Calculated properties

Q: What does PBE give for monoclinic Cs4P3Br3 in Cm?
A: The mean distance from the Cs site to its first shell of neighbours is 3.702 Å.